Calculations on a two-dimensional structure of rhombohedral PbHgTe₂ [R3m] (1L) with optB86b-vdW yield a calculated band-gap energy of 0.46 eV. With RPBE+D3, we obtain for rhombohedral K₄BePAs [R3m] (remark: doubtful) an average high-frequency dielectric constant of 4.352 and a directionally averaged long-wavelength refractive index of 2.086. Calculations on a rock salt NaCl(110) slab [Fm-3m] (t_film = 18.1 Å) with PBE0@PBE yield a calculated minimum direct band gap of 6.381 eV. When bulk NaCl (Fm-3m) is measured, the band gap is 8.97 eV. With DFT-LDA, we obtain for neutral Ni on the C site in tetragonal CaHfNi₂C₂ [P-4m2] (24-atom host supercell) a DOS within ~0.4 eV of E_F of 0.538 states/eV per atom. Calculations on tetragonal BeTiNi₂ [P4/mmm] with DFT (PBE) (remark: doubtful: it includes the strain energy of another functional's geometry) yield a ΔE_f of -0.38 eV per atom. Calculations on a neutral vacancy on the Sn sublattice in orthorhombic HfSnO₄ [Cmmm] (24-atom cell, μ_i = μ_i(pure element)) with DFT (PBEsol) yield a formation energy E_f of 12.17 eV. With rSCAN, we obtain for In2Ga3AlAs5P [Cm] (remark: doubtful: it includes the strain energy of another functional's geometry) an alloy formation enthalpy from the Cm parent compounds In₂Ga₃AlP₆ and In₂Ga₃AlAs₆ of 7.904 meV/atom. With LDA+SOC, we obtain for a two-dimensional structure of hexagonal MoSeTe [P6₃mc] (1L) (remark: doubtful) an E_vac − E_CBM of 3.76 eV. Calculations on α-Sn with DFT (PBEsol) yield an a of 6.537 Å, a crystallographic density D_x of 5.645 g/cc, a mean NN distance of 2.831 Å and a smallest separation between two non-hydrogen atoms of 2.831 Å. Experiment gives it a = 6.489 Å (α (gray tin, diamond cubic), 298 K) and a density of 5.8 g/cm³ (α, 293 K). With hybrid DFT (HSE06), we obtain for a two-dimensional structure of rhombohedral BiSbTe₃ [R3m] (1L) a calculated minimum direct band gap of 1.385 eV. With hybrid DFT (HSE06), we obtain for the (10-10) surface of wurtzite CdSe [P63mc] (3.7 Å film) a calculated minimum direct band gap of 2.640 eV. Experimentally, bulk CdSe (hexagonal, P63mc) has a band gap of 1.8 eV. Calculations on a hexagonal Mn₃Pt(0001) slab [P6₃/mmc] (t_film = 7.9 Å) with DFT-LDA (remark: doubtful) yield a workfunction of 5.57 eV.